DFT results

Q: What does TASK give for a normal Si-Si bond near the interface between SiO2 and Si0.5Ge0.5(001) strained to the Si lattice constant (1.4 Å into the Si0.5Ge0.5 from interface 1, at a site bonded to 1 Ge + 1 O + 2 Si) (remark: one site in one model; shallow levels aren't counted)?
A: The sole stable charge state within the Si0.5Ge0.5 band gap is 0.00 e.

Q: What does TASK give for an interstitial H defect in the near-interface region of a HfO2/SiO2/Si0.5Ge0.5(001) stack with the Si0.5Ge0.5 strained to match Si (3.0 Å into the amorphous SiO2 from interface 2, the first interface of SiO2 with HfO2, bonded to 1 O at charge +1, bonded to 1 Si at charge -1) (remark: one site in one model; shallow levels aren't counted)?
A: The sole stable charge state within the Si0.5Ge0.5 band gap is -1 e.